FeIr9Sc2 (P4/mmm); r²SCAN; average Sc Bader charge 1.64 e; average Fe Bader charge 0.92 e; average Ir Bader charge -0.47 e
Ba2GaPPt6 (R-3m); r²SCAN; average Ba Bader charge 1.38 e; average Pt Bader charge -0.58 e; average Ga Bader charge 0.68 e; average P Bader charge 0.07 e